{"formula": "product complex of the gas-phase reaction Al(CH3CH(CH3)O)(CH3)2 + Si(OH)2(OSiH3)2 → Al(OSi(OH)(OSiH3)2)(CH3)2 + CH3CH(CH3)OH", "case": "singlet; second reactant: a molecular model of a geminal silanol; surface modeled: silica", "xc": "r2SCAN-D4//ωB97X-D3(BJ)", "remark": "not checked against measurements", "H_rel (298 K, separated reactants as zero) [kJ mol⁻¹]": -155.3}
{"formula": "reaction of gaseous W(CO)6 with 2 SiH3CH3(g) to give solid WSi2, 6 CO(g), 2 H2(g) and 2 CH4(g)", "xc": "ωB97M-V with measured sublimation enthalpies and rev-vdW-DF2's formation energy of the solid", "remark": "this method missed its lab check", "ΔH_rxn(298 K) [eV]": 0.63}
{"formula": "rutile TiO2 with 1 La for Ti and 1 Cl for O in 8 formula units", "case": "lowest arrangement found, stress-free, space group Imm2, the ideal rutile cell's axes a ≤ b, single domain at 0 K and fixed strain", "xc": "r2SCAN+rVV10 with PBEsol's Born charges and ε∞", "remark": "this method missed its lab check; the cell is polar, so this may be a frozen ferroelectric's response; undoped rutile TiO2 comes out much too soft", "isotropic average of the static dielectric tensor": 46.5, "static dielectric constant ε0 in the a direction": 51.2, "zero-frequency dielectric constant for E ∥ b": 51.2, "εc(0)": 37.3}
{"formula": "surface reaction cyclo[C(C)CCHCHCH]* → CHCHCHC(C)C* over the Ni/Si-terminated (111) plane of NiSi", "xc": "RPBE//rev-vdW-DF2", "remark": "not checked against measurements; the surface itself rearranges", "ΔrE for separately adsorbed species [eV]": 1.23}
{"formula": "a-In–Ga–Zn–O with cation ratio In:Ga:Zn = 10:1:1", "case": "In atom (neighbours O at 2.06, 2.08, 2.12 and 2.25 Å; H at 1.81 Å; nearest metal In at 3.14 Å; 1.81 Å from the defect) at an O vacancy holding one H (charge -1; as H on metal; the missing O was bonded to 4 In; nearest metals In at 2.2 Å, In at 2.2 Å, In at 2.2 Å, In at 2.3 Å and In at 3.6 Å)", "xc": "r2SCAN ΔSCF", "remark": "not checked against measurements; a learned potential made the glass; it may ionize in a larger cell; metals trap two of the electrons, and in HSE06 such forms are almost never as stable as charge +1; without the cell's charged background, about 0.2 eV higher per unit of positive charge", "EB(In 3d) − ⟨EB(In 3d, defect-free film)⟩ [eV]": 0.03}
{"formula": "ZnO (zinc oxide)", "case": "Hf substitutional on Zn, BTE-RTA, T = 300 K, q = +2, n_def = 1e20 cm⁻³, carrier-phonon scattering not included", "xc": "r2SCAN + T-matrix and Boltzmann transport", "remark": "this method missed its lab check on dopants that give free carriers; the defect's scattering is probably a little low; the change in the bonds probably reaches beyond the atoms calculated", "upper cutoff frequency for 50% of the cumulative phonon thermal conductivity [THz]": 2.5, "phonon MFP Λ at κ_cum/κL = 50% [nm]": 33}
{"formula": "MFM capacitor at V = 0 (film: Pca21 Hf0.5Zr0.5O2 (001), both electrodes: Mo (110))", "case": "8 cation planes thick, ordered alloy, bcc Mo strained to fit the film, abrupt single-domain model, polarization counted from cubic fluorite, with 1 O added for each outermost cation at its top interface", "xc": "PBEsol on r2SCAN+rVV10 geometries", "remark": "not checked against measurements", "polarisation-induced change in mean electron barrier Δφn (both interfaces, up state minus down state) [eV]": -0.06, "areal energy difference ΔE/A (polarised up minus polarised down) [J m⁻²]": -0.31}
{"formula": "amorphous In-Ga-Zn oxide (In:Ga:Zn = 2:1:2)", "case": "Ga atom (bonded to 4 O; 3.74 Å from the defect) at interstitial H (charge -1; as a hydroxyl; nearest metals Zn at 2.3 Å, Ga at 2.5 Å, Ga at 2.5 Å, Zn at 2.6 Å and Zn at 2.8 Å)", "xc": "r²SCAN", "remark": "not checked against measurements; a learned potential made the glass; metals trap two of the electrons, and in HSE06 such forms are almost never as stable as charge +1; without the cell's charged background, about 0.2 eV higher per unit of positive charge; with the core hole its sign may differ", "Ga 1s XPS binding energy shift (initial-state approximation) referenced to the mean of all Ga sites in the defect-free film [eV]": 0.15, "Ga 1s binding energy shift without final-state effects, relative to the same atom in the absence of the defect [eV]": 0.23}
{"formula": "a-In–Ga–Zn–O with cation ratio In:Ga:Zn = 1:3:2", "case": "Zn atom (bonded to 5 O at 1.92 to 2.24 Å), quenched, defect-free, sample ID 3", "xc": "r²SCAN", "remark": "such values missed their lab check; a learned potential made the glass", "⁶⁷Zn C_Q [MHz]": 9.3, "quadrupolar asymmetry parameter ηQ": 0.72}
{"formula": "InP(001)-(2×2):H", "case": "reaction Si2H6(g) + H* → SiH3* + SiH4(g) (exchange with a surface group; the molecule's Si atom bonds to the surface group's H atom, and the rest of the molecule stays on the surface) at a surface P atom, one H on each dimer, 1.39 nm² cell", "xc": "RPBE//r2SCAN+rVV10", "remark": "not checked against measurements", "E_ads before reaction (negative = bound) [eV]": 0.27, "E_rxn (non-interacting reactants to non-interacting products) [eV]": 0.18, "ΔE (separated reactants → adsorbed products, before desorption) [eV]": 0.19, "volatile by-product desorption energy [eV]": -0.01}
{"formula": "bare Cu(111) versus amorphous Si3N4 with 4.3 NH2 and 4.3 NH per nm²", "case": "initial uptake of tetrakis(tert-butoxo)hafnium after the inhibitor butanethiol (100 Pa; a full layer wherever it stays), precursor at 10 Pa", "xc": "transition-state theory on optB88-vdW//r2SCAN+rVV10 (no better than guessing on published processes)", "remark": "r2SCAN+rVV10 missed its lab check on sticking probabilities; first steps on ideal surfaces, not a film's selectivity; one patch of a glass that a learned potential made; the limits are for a further step that takes 1 s or no time; the slab has a lower form; this approach missed its lab check on selectivity; uptake on Cu(111) is rough", "lower bound on the base-10 logarithm of the uptake rate on Cu(111) relative to Si3N4 at 150 °C": -45.3, "lower bound on the base-10 logarithm of the uptake rate on Cu(111) relative to Si3N4 at 250 °C": -38.2, "upper end of the range of log10(rate on Cu(111) / rate on Si3N4) for uptake at 150 °C": -23.1, "upper end of the range of log10(rate on Cu(111) / rate on Si3N4) for uptake at 250 °C": -19.9}
{"formula": "gas-phase ion-pair formation e⁻ + AlMe2(O2CH) → AlMe(O2CH)⁺ + CH3⁻ + e⁻", "xc": "B2GP-PLYP-D3(BJ)//ωB97X-D3(BJ)", "remark": "not checked against measurements", "thermochemical threshold at 0 K [eV]": 9.96}
{"formula": "(110) facet of body-centred cubic W with 4.4 O atoms per 100 Å² placed on it at random and then annealed", "case": "mean over 2 configurations, 114 Å² surface unit cell", "xc": "r²SCAN", "remark": "not checked against measurements", "k∥-conserving fraction of electron reflection": 0.47, "interband reflection fraction for electrons": 0.31}
{"formula": "Hf(NH2)Cl(ads) → Hf(NH2)(ads) + Cl(ads) on HfN(100) with mixed Hf/N termination", "xc": "r2SCAN+rVV10//rev-vdW-DF2", "remark": "this method puts whole depositions too far uphill; the program warned about an electronic state", "ΔrE for separately adsorbed species [eV]": 0.91}
{"formula": "the reaction Mo((CH3)3CN)(N(CH3)2)* → Mo(N(CH3)2)* + (CH3)3CN* on Mo(111)", "xc": "rev-vdW-DF2", "remark": "this method puts whole depositions too far uphill", "ΔrE for separately adsorbed species [eV]": 0.45}
{"formula": "CHCHCC(ads) → CHCC(ads) + CH(ads) on Ru(10-15)", "xc": "harmonic transition-state theory on r2SCAN+rVV10//rev-vdW-DF2", "remark": "the same calculation in rev-vdW-DF2 missed its lab check on barriers", "base-10 logarithm of the forward reaction rate constant in s⁻¹ at 200 °C": 3.0, "base-10 logarithm of the forward reaction rate constant in s⁻¹ at 300 °C": 4.9, "base-10 logarithm of the forward reaction rate constant in s⁻¹ at 400 °C": 6.2, "log10 kb (s⁻¹ per site, unit coverages) at 300 °C": 0.9}
{"formula": "CrB-type AlHf", "case": "geometry optimized at the r²SCAN level, axis convention a < c < b", "xc": "r2SCAN + SOC + Boltzmann transport with a constant mean free path", "remark": "not checked against measurements", "transverse ordinary magnetoresistance Δρ/ρ0 (three-axis mean, B × mean free path = 100 T·nm) [%]": 0.98, "transverse ordinary magnetoresistance Δρ/ρ0 (three-axis mean, B × mean free path = 1000 T·nm) [%]": 29, "orbital magnetoresistance with field parallel to current (average of three axes, B times mean free path = 100 T nm) [%]": 0.48, "orbital magnetoresistance with field parallel to current (average of three axes, B times mean free path = 1000 T nm) [%]": 11}
{"formula": "a-InGaZnO4 at a low density of 4.75 g/cm³", "case": "O atom (bonded to 2 In and 1 Zn; 3.20 Å from the defect) at an O vacancy holding one H (charge -1; as H on metal; the missing O was bonded to 2 In and 1 Ga; nearest metals Ga at 1.9 Å, In at 2.0 Å, In at 3.1 Å, Zn at 3.1 Å and In at 3.8 Å)", "xc": "r²SCAN", "remark": "such values missed their lab check; a learned potential made the glass; it may ionize in a larger cell; metals trap two of the electrons, and in HSE06 such forms are almost never as stable as charge +1; the sign means little, as η is near 1", "¹⁷O quadrupole coupling constant (C_Q) [MHz]": 3.61, "quadrupolar asymmetry parameter ηQ": 0.90}
{"formula": "phosphosilicate glass with one P to eight Si (modelled as Si32P4O74)", "case": "reaction P-O + H2O → P-OH + H-O of one molecule with one P-O bond, at one 1.54 Å bond picked as typical, with the attacked P bonded to 4 O, and the leaving O to 1 P and 1 Si at an angle of 157° to the bond", "xc": "r2SCAN+rVV10", "remark": "the glass is a bond-switching model; other bonds change too", "zero-point vibrational energy correction for the pre-reactive complex with respect to the separated molecule and glass [eV]": 0.15}
{"formula": "pristine Ir(111)", "case": "N atom (bonded to 2 C and Ti, and to Ir of the surface; one of 3 alike) of intact adsorbed Ti(NMe2)4, 0.98 nm⁻² coverage", "xc": "RPBE ΔSCF on r2SCAN+rVV10 geometries", "remark": "not checked against measurements", "XPS chemical shift of N 1s relative to nitrogen bonded to 2 C and Ti in gaseous tetrakis(dimethylamido)titanium, corrected by adding the adsorbate-free substrate's work function [eV]": 1.29}
{"formula": "zb-Al0.67Sc0.33N:Si with Si on 6.25% of cation sites and compensating cation vacancies on 2.08%", "case": "fully relaxed, single Al28Sc16Si3N48 SQS", "xc": "LDA", "remark": "the same calculation in HSE06 missed its lab check", "theoretical bandgap (counting any defect levels) [eV]": 1.85}
{"formula": "a-Si:H with C_H = 10 at.% (simulation cell: H12Si108)", "case": "reaction Si-H + H2O → Si-OH + H2 of one molecule with one Si-H bond, at one 1.5 Å bond picked for a low product, with the attacked Si bonded to 1 H and 3 Si, and the leaving H to 1 Si", "xc": "PBE0-D3(BJ) on r2SCAN+rVV10 geometries", "remark": "the same calculation in r2SCAN+rVV10 missed its lab check on reaction energies; a learned potential made the glass; some cells of the glass have a lower form", "reaction energy (relative to the gas-phase molecule and pristine glass, by-product in the gas phase, negative if exothermic) [eV]": -0.55}
{"formula": "amorphous In-Ga-Zn oxide (In:Ga:Zn = 3:2:1)", "case": "102 O atoms, defect-free, quenched sample 2", "xc": "LAK on r2SCAN geometries", "remark": "such values missed their lab check; a learned potential made the glass", "mean absolute C_Q(¹⁷O) (all sites) [MHz]": 3.55, "site-averaged magnitude of the ¹⁷O NMR quadrupolar coupling C_Q (55 sites with 3 metal atoms in the first coordination shell) [MHz]": 4.50, "site-averaged magnitude of the ¹⁷O NMR quadrupolar coupling C_Q (46 sites with 4 metal atoms in the first coordination shell) [MHz]": 2.47}
{"formula": "clean p(2×2) Si(100) with tilted (buckled) surface dimers and adsorbed H2O2", "case": "coverage 0.85 per nm², reacted: split into 2 × OH (on Si), 1 O-O bond opened", "xc": "ωB97M-V//r2SCAN+rVV10", "remark": "the same calculation in r2SCAN+rVV10 missed its lab check; other products may be lower", "reactive adsorption energy from the gas (negative if exothermic) [eV]": -7.08}